With transition-state theory with Eckart tunneling on ωB97M-V//ωB97X-D3(BJ), we obtain for the gas-phase insertion Ti(CH3)Cl3 + SiCl2 → Ti(SiCl2CH3)Cl3 (remark: this method missed its lab check on rates; may be far slower at low pressure) a base-10 logarithm of the high-pressure-limit probability of reaction per collision at 100 °C of -5.3, a base-10 logarithm of the high-pressure-limit probability of reaction per collision at 200 °C of -5.3, a base-10 logarithm of the high-pressure-limit probability of reaction per collision at 300 °C of -5.3 and a base-10 logarithm of the high-pressure-limit probability of reaction per collision at 400 °C of -5.3.

With transition-state theory with Eckart tunneling on ωB97M-V//ωB97X-D3(BJ), we obtain for the protolytic elimination of CH4 from AlH(CH3)2 + CH3CH2OH to form AlH(CH3CH2O)(CH3) in the gas phase (remark: this method missed its lab check on rates; overstated, as the saddle lies below the reactants) a base-10 logarithm of the high-pressure-limit probability of reaction per collision at 100 °C of -3.0, a base-10 logarithm of the high-pressure-limit probability of reaction per collision at 200 °C of -3.6, a base-10 logarithm of the high-pressure-limit probability of reaction per collision at 300 °C of -3.9 and a base-10 logarithm of the high-pressure-limit probability of reaction per collision at 400 °C of -4.2.